DFT-PBEsol predicts that MgS (Pmmn, No. 59) has a bulk modulus of 42 GPa. When MgS (Fm-3m) is measured, the bulk modulus is 78.9 GPa.
DFT-r2SCAN predicts that InGa₂BP₄ (R3m, No. 160) (+1% (0001) biaxial strain) has a frequency of the lowest Γ-point optical mode (negative values denote imaginary frequencies) of 54.85 cm-1.